{"formula": "rhombohedral W3SnO8", "sg": "R-3", "xc": "PET-OMat-S (machine-learned potential)", "minimum optical phonon frequency ω_min at the Γ point (imaginary modes negative) [cm-1]": -528.3}
{"formula": "hexagonal ordered W0.5Mo0.5SeTe", "sg": "P-6m2", "case": "+1.2% (0001) biaxial strain", "xc": "r2SCAN+rVV10", "harmonic mean of the directional hole effective masses [m_e]": 0.605}
{"formula": "stishovite (SiO2)", "sg": "P42/mnm", "case": "-1.2% uniaxial strain along [110]", "xc": "DFT-PBE", "minimum optical phonon frequency ω_min at the Γ point (imaginary modes negative) [cm-1]": 221.0, "ε∞ (isotropic average)": 3.462, "experimental value": "unstrained SiO2 (amorphous): electronic permittivity = 2.13 (293 K, square of refractive index)"}
{"formula": "cubic ordered GaSb0.25As0.75", "sg": "P-43m", "xc": "DFT-PBEsol", "mean atomic volume [Å3/atom]": 24}
{"formula": "trigonal ordered TiS1.5Se0.5", "sg": "P3m1", "case": "+1.5% (0001) biaxial strain", "xc": "rev-vdW-DF2", "remark": "doubtful", "electronic density of states near the Fermi level (within about 0.2 eV) [states/eV per atom]": 0.191}
{"formula": "tetragonal ordered In0.25Ga0.25Al0.5N", "sg": "P-42m", "xc": "DFT-HSE06", "computed lowest direct band-gap energy E_dir [eV]": 3.124}
{"formula": "cubic cesium strontium iodide", "sg": "Pm-3m", "xc": "DFT-PBE", "electron band mass [m_e]": 0.34}
{"formula": "trigonal ZnMgPI", "sg": "P3m1", "case": "at 2 gigapascals", "xc": "DFT-PBEsol", "relative change in volume ΔV/V0 [%]": -5.835}
{"formula": "orthorhombic Ta3Ge4Si2", "sg": "C222", "case": "[001] axis strained uniaxially by -1%", "xc": "PET-MAD-S 1.6 (machine-learned potential)", "mean atomic volume [Å3/atom]": 15}
{"formula": "rhombohedral ZnMg6Se7", "sg": "R-3m", "xc": "MACE-MPA-0 (machine-learned potential)", "remark": "without LO-TO splitting", "ω_max(Γ) [cm-1]": 329}
{"formula": "cubic BiFeSrBaO6", "sg": "F-43m", "case": "[110] axis strained uniaxially by +1%", "xc": "DFT-r2SCAN", "remark": "not the ground state", "largest local magnetic moment (spin contribution) [μ_B]": 2.612}
{"formula": "monoclinic GaAlNP", "sg": "Pc", "xc": "PBE+D3", "electronic density of states near the Fermi level (within about 0.4 eV) [states/eV per atom]": 0.069}
{"formula": "monoclinic Al2CuPt", "sg": "P2/m", "case": "+1.5% (001) biaxial strain", "xc": "DFT-PBEsol", "mean atomic volume [Å3/atom]": 14}
{"formula": "La2ScAlO6", "sg": "P4/mmm", "case": "at 8 GPa", "xc": "DFT-PBE", "mean atomic volume [Å3/atom]": 12}
{"formula": "trigonal ordered Sn0.75Si1.25GeC", "sg": "P3m1", "xc": "DFT (LDA)", "ΔHf [eV/atom]": 0.5}
{"formula": "3C-germanium carbide", "xc": "DFT (LDA)", "computed lowest direct band-gap energy E_dir [eV]": 4.736}
{"formula": "tetragonal NiCoFe2", "sg": "P4/mmm", "xc": "DFT-PBEsol", "mean atomic volume [Å3/atom]": 11}
{"formula": "double perovskite strontium zinc tungstate", "sg": "P2_1/c", "case": "[010] axis strained uniaxially by +0.75%", "xc": "DFT-PBEsol", "strain energy per atom [meV/atom]": 0.293, "stress along the uniaxial loading direction (positive for tension) [GPa]": 1.110}
{"formula": "nitratine (sodium nitrate)", "sg": "R-3c", "case": "+0.75% [0001]/[11-20] shear strain", "xc": "DFT-PBEsol", "mean nearest-neighbor separation [Å]": 1.485, "minimum distance from Na to its nearest neighbors [Å]": 2.395, "maximum first-shell Na–neighbour separation r_max [Å]": 2.410}
{"formula": "TaReSe4", "sg": "P-6m2", "xc": "rSCAN", "electronic density of states near the Fermi level (within about 0.2 eV) [states/eV per atom]": 0.714}
{"formula": "rhombohedral Ni3CoSi4", "sg": "R3", "case": "(0001) plane strained biaxially by +2%, remaining dimensions unchanged", "xc": "DFT (LDA)", "electronic density of states near the Fermi level (within about 0.2 eV) [states/eV per atom]": 0.365}
{"formula": "rhombohedral YKS2", "sg": "R-3m", "case": "at 3 gigapascals", "xc": "DFT-PBE", "minimum optical phonon frequency ω_min at the Γ point (imaginary modes negative) [cm-1]": 117.0}
{"formula": "Ga2PAs", "sg": "P-4m2", "case": "on the lattice of In2PAs", "xc": "PET-OMAD-S (machine-learned potential)", "minimum optical phonon frequency ω_min at the Γ point (imaginary modes negative) [cm-1]": 91.95}
{"formula": "monoclinic NbHf", "sg": "Cm", "xc": "PET-MAD-S 1.6 (machine-learned potential)", "ΔHf [eV/atom]": 0.1}
{"formula": "monoclinic zinc metasilicate", "sg": "C2/m", "case": "[010] axis strained uniaxially by +2%", "xc": "DFT-PBE", "electron band mass [m_e]": 0.31}
{"formula": "CaF2-type cobalt disilicide", "case": "+2.4% (001) biaxial strain", "xc": "DFT-PBE", "computed bandgap energy [eV]": 0.0}
{"formula": "monoclinic Sn4Ni3", "sg": "C2/m", "xc": "DFT-PBEsol", "electronic density of states near the Fermi level (within about 0.2 eV) [states/eV per atom]": 0.404}
{"formula": "trigonal C5Si7", "sg": "P3m1", "case": "at 1.5 gigapascals", "xc": "vdW-DF", "electronic density of states near the Fermi level (within about 0.4 eV) [states/eV per atom]": 0.173}
{"formula": "rhombohedral STO", "sg": "R3m", "xc": "DFT (LDA)", "minimum optical phonon frequency ω_min at the Γ point (imaginary modes negative) [cm-1]": 50.40}
{"formula": "tetragonal VLi2SbO6", "sg": "P4/m", "xc": "PET-OMat-S (machine-learned potential)", "Voigt–Reuss–Hill shear modulus [GPa]": 98.73, "VRH Young's modulus [GPa]": 243.5, "c11 [GPa]": 246.9, "c12 [GPa]": 118.4, "c13 [GPa]": 61.94, "c33 [GPa]": 400.2}
{"formula": "tetragonal Ni6FeMn", "sg": "P4/mmm", "xc": "DFT-PBEsol", "electronic density of states near the Fermi level (within about 0.2 eV) [states/eV per atom]": 0.723, "spin polarization near the Fermi level [%]": -34.85, "largest local magnetic moment (spin contribution) [μ_B]": 3.129}
{"formula": "orthorhombic TiSnBa2O6", "sg": "Amm2", "case": "[001] axis strained uniaxially by +1.5%", "xc": "GW (G0W0 from PBE)", "computed lowest direct band-gap energy E_dir [eV]": 4.246}